First-principles data

F2 Fe3 O2 (Pmma) / r2SCAN+U / electron mass (along b): 0.49 m_e / electron mass (along c): 0.72 m_e / electron mass (along a): 0.83 m_e
As7 Ce2 Ni12 (P-6) / r2SCAN / electrons per atom (filled shells, Ce 5d): 2.6 / band centre from the Fermi level (filled shells, Ce 5d): -3.27 eV / electrons per atom (filled shells, Ce 4f): 1.1 / band centre from the Fermi level (filled shells, Ce 4f): -0.54 eV / electrons per atom (filled shells, Ni 3d): 8.9 / band centre from the Fermi level (filled shells, Ni 3d): -2.05 eV
Ag1 Ge1 Sr2 (P2_1/m) / r2SCAN / mean Bader basin volume (Sr): 22.6 Å³ / mean Bader basin volume (Ag): 36.2 Å³ / mean Bader basin volume (Ge): 40.6 Å³
LT-Mg2NiH4 / r2SCAN / mean Bader basin volume (Mg): 6.0 Å³ / mean Bader basin volume (Ni): 18.4 Å³ / mean Bader basin volume (H): 9.0 Å³
Ce1 Cl2 N2 Sr2 (I4/mmm) / r2SCAN / volume: 22.0 Å³/atom
HfZr5Zn4 (P4/mmm) / r2SCAN / elastic constant (C11): 160 GPa / elastic constant (C12): 77.7 GPa / elastic constant (C13): 96.1 GPa / elastic constant (C33): 136 GPa / elastic constant (C44): 79.8 GPa / elastic constant (C66): 58.6 GPa
Rh6 Sc1 Zr1 (P6_3/mmc) / r2SCAN / wavelength (dip in reflectance): 480 nm / reflectance (dip in reflectance): 51 %
C9H19O5P (P-1) / r2SCAN+rVV10 shifted to the HSE06 gap / refractive index at 589 nm (at 57° from c): 1.63 / refractive index at 589 nm (at 33° from b): 1.64 / refractive index at 589 nm (at 22° from a): 1.65
Pt9ZnGa2 (P4/mmm) / r2SCAN / quadrupole coupling size (Ga): 0.335 MHz / highest NQR line (Ga): 0.167 MHz
Mg4 Pt1 Y1 (Pmma) / r2SCAN / formation energy: -0.48 eV/atom
Bi2 Pd1 Sn6 (P-62m) / r2SCAN+rVV10 / volume: 27.1 Å³/atom
Ag1 B1 Pd1 Pt2 (P4/mmm) / r2SCAN / nearest neighbours (Pt–B): 2.07 Å / nearest neighbours (Pd–B): 2.12 Å / nearest neighbours (Pd–Ag): 2.93 Å